{"compound": "HfZrO4 (HZO)", "space_group": "#7", "system": "Va_{O}–H_{i}, polar ortho. phase, Hf and Zr (001) planes stacked alternately, O site of coordination number 3, net charge -2, C1 defect symmetry", "method": "RPBE at r2SCAN's lattice", "shortest H–Zr bond length at the defect [Å]": 1.982}
{"compound": "monoclinic zirconia", "space_group": "#14", "system": "Cl_{O}–H_{i}, defect charge 0, O site with CN = 3, C1 point symmetry", "method": "PBEsol at r2SCAN's lattice", "minimum H-Zr bond distance at the defect in the 72-site cell with one k-point [Å]": 1.967}